Al1 V3 [Cmmm] | HSE06 hybrid DFT | computed VBM–CBM gap: 0.00 eV [experiment: Al1 V3 (A15, Pm-3n): band gap 0 eV (a metal, no gap)]
Be1 Cd1 Se2 [Pmn2_1], (100) surface, film 11.7 angstroms in thickness | DFT (PBEsol) | computed VBM–CBM gap: 2.02 eV